Calculated properties

Within ωB97X-D3(BJ), the gas-phase formation of Hf(HCOO)I₃ and HI from HfI₄ and HCOOH by protonolysis is found to have a Hf-I distance (reacting bond in the first reactant) of 2.64 Å, a Hf-I Mayer bond order (reacting bond in the first reactant) of 1.26, a Hirshfeld charge on the Hf in the first reactant of 0.39 e, a H-O distance (reacting bond in the second reactant) of 0.97 Å and a H-O Mayer bond order (reacting bond in the second reactant) of 0.95.
CHOH adsorbed on Mo(110) precovered with 7.1 CO per nm² (1.12 nm² cell) was studied in rev-vdW-DF2 (remark: this method missed its lab check on clean surfaces), where its formation energy (against CH4(g), H2O(g) and H2(g)) equals 1.14 eV.
the prereaction complex for gas-phase formation of Nb(NH₂)₂Cl₃ and HCl from Nb(NH₂)Cl₄ and NH₃ by protonolysis (multiplicity: singlet) was studied in r2SCAN-D4//ωB97X-D3(BJ) (remark: not checked against measurements), where its enthalpy at 298 K relative to the separated reactants equals -82.5 kJ/mol.
Within CCSD(T) with measured sublimation enthalpies and rev-vdW-DF2's formation energy of the solid, the reaction 7/3 Ti(C6H6)2(g) + 7 SiH2Cl2(g) → TiSi2(s) + 4/3 TiCl3(g) + 7/3 C6H6(g) + 5 SiCl2(g) + 7 C2H2(g) + 7 H2(g) is found to have a reaction enthalpy at 298 K of 20.37 eV.